First-principles data

r²SCAN gives Sc₂GeS (No. 166) a N(E) within ~0.2 eV of EF of 0.223 states/eV per atom and a ⟨vF⟩ of 5.170 10⁵ m/s.

PBEsol predicts that the Co₅Ni(10-10) surface (No. 189) (film thickness 14.8 Å) has a N(E) within ~0.2 eV of EF of 0.967 states/eV per atom, a spin polarization around the Fermi energy of -69.51 % and a maximum site-projected spin moment of 1.921 μB.

PBEsol gives the WNi₂Cu(110) surface (No. 123) (film thickness 5.6 Å) a N(E) within ~0.2 eV of EF of 0.638 states/eV per atom.

HSEsol gives a (110) film of Mg2Sc3Ni2 (about 11 Å thick (on the ordered crystal's own axes), with Cd for the outermost Mg) a N(E) within ~0.2 eV of EF of 0.600 states/eV per atom, a spin polarization around the Fermi energy of 10.15 % and a maximum site-projected spin moment of 0.577 μB.

HSE06 gives HfOsAs (No. 189) a N(E) within ~0.2 eV of EF of 0.452 states/eV per atom.

PBEsol gives the HfZr₂N(010) surface (No. 71) (film thickness 4.4 Å) a N(E) within ~0.2 eV of EF of 0.625 states/eV per atom.

HSE06 predicts that Zr₃Nb₂N₅ (No. 12) has a N(E) within ~0.2 eV of EF of 0.252 states/eV per atom.

PBEsol predicts that the Ni₄Al(001) surface (No. 87) (film thickness 3.5 Å) has a N(E) within ~0.2 eV of EF of 1.491 states/eV per atom.

HSE06 gives the Ti₂NbIn(110) surface (No. 225) (film thickness 9.2 Å) a N(E) within ~0.2 eV of EF of 0.703 states/eV per atom.

HLE17 gives a (111) film of Cu2P (about 12 Å thick) a N(E) within ~0.2 eV of EF of 0.440 states/eV per atom.

AM05 predicts that a (100) film of ScAgGa (about 9 Å thick ({11-20} on the underlying hexagonal axes)) has a N(E) within ~0.2 eV of EF of 0.727 states/eV per atom.

HISS gives the Ag₈Sn(001) surface (No. 139) (film thickness 8.1 Å) (remark: doubtful) a N(E) within ~0.2 eV of EF of 0.176 states/eV per atom.

r²SCAN gives the WSi₂C₃(010) surface (No. 44) (film thickness 14.3 Å) a N(E) within ~0.2 eV of EF of 0.261 states/eV per atom.

LDA predicts that the AgInBi(110) surface (No. 216) (film thickness 9.6 Å) (remark: doubtful) has a N(E) within ~0.2 eV of EF of 0.602 states/eV per atom.

HLE17 gives a film with its surfaces parallel to the (0001) planes of Pt₂Au (parent-cubic {111} orientation, thickness of about 14 Å, with replacement of the outermost platinum by palladium) a N(E) within ~0.2 eV of EF of 0.932 states/eV per atom.

HSE06 gives ordered Ta₀.₁Nb₀.₉ (No. 123) a N(E) within ~0.2 eV of EF of 1.269 states/eV per atom.